Computed values

compound  system  functional  remark  a_iso(⁷³Ge) [MHz]  ⁷³Ge anisotropic hf coupling A_aniso (A∥ = A_iso + 2A_aniso) [MHz]
germanium (Ge)  C–vacancy pair, at the measured lattice, charge -2, spin 1, about Cs symmetry, nucleus: Ge with 4 Ge at 2.44 to 2.48 Å, 3.55 Å from the atom with the most spin, mean of 2 alike  PBEsol on HSE06 geometries  the isotropic part lacks core polarization  -5.88  -1.06